Computed values

Cs2TiBrI5 (space group I4mm, no. 107) | PET-OMAD-S (machine-learned potential) | frequency of the lowest Γ-point optical mode (negative values denote imaginary frequencies): 17.91 cm⁻¹
Y2Ti2O5Te2 (space group I4/mmm, no. 139), external pressure of 4 GPa | PBEsol | V/N: 16.4 Å³ per atom